Calculated properties

compound; case; theory; remark; passivation energy relative to H₂ molecules (negative if exothermic) with the Fermi level at Si midgap [eV]
N substituting for Si, plus added H, near the SiO₂/Si(001) interface in structural model 3; at a depth of 7.3 Å in the Si from interface 1; r2SCAN meta-GGA; "one site in one model; the passivant doesn't stay bonded at the defect; not checked against measurements"; -0.61